{"formula": "Pd₄AuSe", "sg": "C2/c, monoclinic", "xc": "r2SCAN meta-GGA", "closest Pd–Se contact distance [Å]": 2.43, "closest Pd–Au contact distance [Å]": 2.73}
{"formula": "AuRhCl4", "sg": "C2/c", "xc": "r2SCAN+rVV10", "electric field gradient Vzz at Rh [×10²¹ V/m²]": 2.60, "ηQ(Rh)": 0.10}
{"formula": "Y₄ZrZn₅", "sg": "P4/mmm, tetragonal", "xc": "r2SCAN meta-GGA", "electric field gradient Vzz at Zr [×10²¹ V/m²]": 4.79, "ηQ(Zr)": 0.00, "Zr NQCC (absolute value) [MHz]": 20.4, "highest nuclear quadrupole resonance frequency of zirconium [MHz]": 6.12}
{"formula": "Ba₆PdPtAg₂", "sg": "P2₁/c, monoclinic", "xc": "r2SCAN meta-GGA", "formation energy from the elements [eV atom⁻¹]": -0.43}
{"formula": "Sb2O(SO4)2", "sg": "P41212", "xc": "r2SCAN+SOC", "valence-band spin-splitting energy [meV]": 0.00, "spin splitting of the conduction band [meV]": 37}
{"formula": "K₃Li₂CuF₉", "sg": "P-3m1, trigonal", "xc": "r2SCAN meta-GGA", "net spin moment [μB per atom]": 0.07}
{"formula": "ordered CaSn₀.₅Ge₀.₅Se₂", "sg": "P2/m, monoclinic", "xc": "r2SCAN+rVV10", "B/G": 1.63, "compressional wave velocity [km/s]": 4.62, "transverse wave speed cT [km/s]": 2.69, "Debye sound velocity vD [km/s]": 2.98, "characteristic Debye temperature Θ [K]": 301, "theoretical minimum κL [W/(m·K)]": 0.64}
{"formula": "K₃CeSb₂Te₆", "sg": "C2/m, monoclinic", "xc": "HSE06 hybrid DFT", "computed min. direct gap [eV]": 2.15}